compound  symmetry  case  theory  atomic volume [A^3/atom]
RhCoAl2  P4/mmm  -  SevenNet-0 (machine-learned potential)  12.7
Al₅WTi₂  Pmm2  +1% (001) biaxial strain  PET-OMat-S (machine-learned potential)  15.9
SnCdCa  P-62m  -  MACE-MPA-0 (machine-learned potential)  26.6
AgNiMn₂  P4/mmm  -  PET-OMat-S (machine-learned potential)  14.3
ScAlTe2H2  Pmm2  at 16 GPa  DFT-PBEsol  13.7
InBNSb  P3m1  -  DFT-PBEsol  17.2
211 MAX phase AlV₂C  -  +3% strain applied along the [0001] axis  DFT-r2SCAN  12.0
TiWIrCu  P4mm  -  PET-OMat-S (machine-learned potential)  14.6